With DFT (r2SCAN), we obtain for Al0.75Sc0.25N in the NaCl (B1) structure containing 16.7% indium on the metal sites (stress-free, Al28Sc12In8N48 SQS supercell, one configuration) (remark: the same calculation in r2SCAN+rVV10 missed its lab check) a total energy relative to the wurtzite structure of 284.8 meV per formula unit.

Calculations on an O atom (bonded to C, and to Hf of the surface; accepting an H bond from O) of intact adsorbed acetylacetone (enol) on hydroxylated (-111) face of monoclinic-phase HfO2 bearing 2.3 terminal and 2.3 bridging OH groups per square nanometer (coverage 0.76 × 10¹⁴ cm⁻²) with HSE06 ΔSCF on r2SCAN+rVV10 geometries (remark: its lab check passed, but had no case like this; at best metastable, as a reacted form is lower; a bond of the surface opens) yield a binding energy E_b of the oxygen 1s level with respect to the vacuum level of the surface without adsorbates (calibrated to one measured line) of 536.08 eV and a ΔBE(O 1s) vs. the substrate peak of 0.88 eV.

Calculations on the gas-phase reaction AsFBr2⁻ → AsBr2⁻ + F with ωB97M-V//ωB97X-D3(BJ) (remark: not checked against measurements; a ground state's spin is unsure) yield an energy change on dissociation at 0 K of 4.35 eV.

Calculations on the aqueous equilibrium [Mo(OH)3(H2O)3]⁺ ⇌ [Mo(OH)4(H2O)2] + H⁺ with LC-ωPBE-D3(BJ)/SMD//B3LYP-D4 with no outer waters and a literature proton hydration energy (remark: the same calculation in ωB97M-V/SMD missed its lab check; the method's mean absolute error on like measurements is 4.1 log units) yield a negative base-10 logarithm of the acid dissociation constant at 25 °C of 4.7.

With r2SCAN-D4/SMD//B3LYP-D4, we obtain for the aqueous cleavage of the Si-O bond of Si(OH)3-OSi(OH)3 (a cluster model of SiO2) by F⁻ (6 further explicit waters, etchant at 1 mol/L, associative path) (remark: this method missed its lab check) a Gibbs free energy of the reactant complex relative to the separated reactants at 25 °C of -31.5 kJ mol⁻¹, a Gibbs free energy change at 25 °C from the separated reactants to transition state 1 (Si-F bond-forming step) of 10.5 kJ mol⁻¹, a free energy ΔG of the reaction intermediate referenced to infinitely separated reactants (adduct, 25 °C) of 2.2 kJ mol⁻¹, a G_rel(TS2) at 25 °C (Si–O bond rupture, isolated reactants = 0) of 28.0 kJ mol⁻¹ and a relative free energy of the product complex (PC) at 25 °C, with the sum of the isolated reactants set to zero of -5.7 kJ mol⁻¹.

With LAK + defect scattering theory, we obtain for a substitutional tellurium impurity (Te_{Cu}) in cubic Cu (copper) in Fm-3m, cubic a residual resistivity increase per at.% of defects, dilute limit of 7.70 μΩ cm per at.%.

With harmonic transition-state theory on r2SCAN+rVV10//rev-vdW-DF2, we obtain for dissociation of adsorbed SiH2Cl2 into adsorbed SiH2Cl and an adsorbed Cl atom on Si-terminated PtSi(011) (axes b < a < c) (remark: the same calculation in rev-vdW-DF2 missed its lab check on barriers) a log10(k_f/s⁻¹) at 200 °C of 8.1, a log10(k_f/s⁻¹) at 300 °C of 8.8, a log10(k_f/s⁻¹) at 400 °C of 9.3, a base-10 logarithm of the per-site reverse rate constant in s⁻¹ at 300 °C and unit coverages of -4.7 and a log10 of the reaction probability per incident gas molecule at 300 °C of -3.7.

With HSE06 on r2SCAN geometries, we obtain for a Ga atom (bonded to 5 O; 2.37 Å from the defect) at interstitial H (charge -1; as a hydroxyl; nearest metals Ga at 2.4 Å, Ga at 2.4 Å, Ga at 2.5 Å, Ga at 2.5 Å and Ga at 2.6 Å) in amorphous Ga-Zn oxide (Ga:Zn = 2:1) (remark: such values missed their lab check; a learned potential made the glass; metals trap two of the electrons, and in HSE06 such forms are almost never as stable as charge +1) a ⁷¹Ga quadrupolar coupling constant C_Q of -11.4 MHz.